First-principles data

Sb₆WO₁₂ (R3̄, rhombohedral)
functional: MACE-MPA-0 (machine-learned potential)
bulk modulus B_0: 19 GPa

NaYIn2I6 (R3)
functional: SevenNet-0 (machine-learned potential)
bulk modulus B_0: 13 GPa

Na₂SrI₄ (C2/m, monoclinic)
functional: DFT-PBEsol
bulk modulus B_0: 12 GPa

LiAlTe2O8 (C2/m)
functional: SevenNet-0+D3(BJ) (machine-learned potential)
bulk modulus B_0: 48 GPa

Au₃Sn₄ (C2/m, monoclinic)
functional: DFT-HSE06
bulk modulus B_0: 77 GPa

KNaAsH (P3m1, trigonal)
functional: DFT-PBEsol
bulk modulus B_0: 17 GPa

Be₅CdTe₆ (P31m, trigonal)
functional: DFT-PBEsol
bulk modulus B_0: 56 GPa

Hf₂MoFe (Fm3̄m, cubic)
functional: DFT-PBEsol
bulk modulus B_0: 177 GPa

Au₂CuSn (R3m, rhombohedral)
functional: PET-OMAD-S (machine-learned potential)
bulk modulus B_0: 100 GPa

HfTaSi₂CGe₃ (Cm, monoclinic)
functional: MACE-MPA-0 (machine-learned potential)
bulk modulus B_0: 83 GPa

Hf₄GaSi (I422, tetragonal)
functional: DFT-PBEsol
bulk modulus B_0: 137 GPa

MgAgCu₂ (I4̄m2, tetragonal)
functional: DFT-PBEsol
bulk modulus B_0: 107 GPa

Tb₂MnCo₃Si₄ (C222, orthorhombic)
functional: PET-OMat-S (machine-learned potential)
bulk modulus B_0: 141 GPa

CsMgAs (P4/nmm, tetragonal)
functional: BEEF-vdW
bulk modulus B_0: 17 GPa

rock salt rubidium iodide (Fm3̄m, cubic)
functional: DFT-r2SCAN
bulk modulus B_0: 11 GPa
experiment: bulk modulus 10.5 GPa (NaCl structure, 298 K, adiabatic)

NbPt (P2/m)
functional: PET-OMat-S (machine-learned potential)
bulk modulus B_0: 221 GPa